DFT results

Compound  Symmetry  System  Method  Remark  Result
Ba3TiS5  I4/mcm  Al on Ti's site  r²SCAN+rVV10 with HSE06 band edges  further charges may be stable  number of unpaired electrons (q = 0) 1; number of unpaired electrons (q = -1) 0.00
tetragonal BaTiO₃  -  missing Ba atom  r²SCAN with HSE06 band edges  By its imaginary polar vibration the perfect crystal would distort at 0 K, and these numbers are for the undistorted form  number of unpaired electrons (q = +2) 0.00; number of unpaired electrons (q = +1) 1; number of unpaired electrons (q = 0) 0.00; number of unpaired electrons (q = -2) 0.00
scheelite-type SrMoO4  I41/a  Cl on O's site  r²SCAN with HSE06 band edges  -  number of unpaired electrons (q = +1) 0.00; number of unpaired electrons (q = 0) 1
IrSbP  P2₁/c, #14  missing Ir atom  r²SCAN with HSE06 band edges  further charges may be stable  number of unpaired electrons (q = 0) 1; number of unpaired electrons (q = -2) 1
brannerite-type CdV₂O₆  C2/m, #12  missing O atom, atomic position 4i: 0.33, 0, 0.87  r²SCAN with HSE06 band edges  further charges may be stable  number of unpaired electrons (q = +2) 0.00; number of unpaired electrons (q = +1) 1
WMoS4  P-3m1  S on Mo's site  r²SCAN+rVV10 with HSE06 band edges  further charges may be stable  number of unpaired electrons (q = 0) 0.00; number of unpaired electrons (q = -1) 1; number of unpaired electrons (q = -2) 0.00
MgZnSe2  Pna21  interstitial Mg  r²SCAN+rVV10 with HSE06 band edges  further charges may be stable  number of unpaired electrons (q = +2) 0.00; number of unpaired electrons (q = +1) 1
Ca₅Ga₆O₁₄  Cmc2₁, #36  substitutional Mg on the Ga site, site multiplicity 8, Wyckoff letter b, coordinates 0.24, 0.1, 0.27  r²SCAN with HSE06 band edges  -  number of unpaired electrons (q = +2) 1; number of unpaired electrons (q = +1) 0.00; number of unpaired electrons (q = 0) 1; number of unpaired electrons (q = -1) 0.00
orthorhombic Ca₂Si  Pnma, #62  missing Si atom  r²SCAN with HSE06 band edges  further charges may be stable  number of unpaired electrons (q = +2) 0.00; number of unpaired electrons (q = +1) 1; number of unpaired electrons (q = 0) 2
Ag₂GeTeS₂  Imm2, #44  substitutional F on the Te site  r²SCAN+rVV10 with HSE06 band edges  -  number of unpaired electrons (q = +1) 0.00; number of unpaired electrons (q = 0) 1; number of unpaired electrons (q = -1) 0.00
AlN  P42/mnm  N on Al's site  r²SCAN with HSE06 band edges  -  number of unpaired electrons (q = +2) 0.00; number of unpaired electrons (q = +1) 1; number of unpaired electrons (q = 0) 0.00; number of unpaired electrons (q = -1) 1; number of unpaired electrons (q = -2) 0.00; number of unpaired electrons (q = -3) 1
NiAs-type MgTe  P63/mmc  Co on Mg's site  r²SCAN+rVV10 with HSE06 band edges  -  number of unpaired electrons (q = +1) 0.00; number of unpaired electrons (q = 0) 3; number of unpaired electrons (q = -1) 2
Ca₂Ti₃O₈  C2/m, #12  H interstitial defect  r²SCAN with HSE06 band edges  further charges may be stable  number of unpaired electrons (q = +1) 0.00; number of unpaired electrons (q = 0) 1
ordered W₀.₅Mo₀.₅O₃  Amm2, #38  substitutional Nb on the Mo site  r²SCAN with HSE06 band edges  -  number of unpaired electrons (q = +2) 1; number of unpaired electrons (q = +1) 0.00; number of unpaired electrons (q = -1) 0.00
K₃AlAs₂  P1̄, #2  substitutional Mg on the Al site, atomic position 2i: 0.43, 0.28, 0.08  r²SCAN+rVV10 with HSE06 band edges  further charges may be stable  number of unpaired electrons (q = 0) 1; number of unpaired electrons (q = -1) 0.00
Sc₂WO₆  P4₂/mnm, #136  Sc-on-W antisite defect  r²SCAN with HSE06 band edges  further charges may be stable  number of unpaired electrons (q = -2) 1; number of unpaired electrons (q = -3) 0.00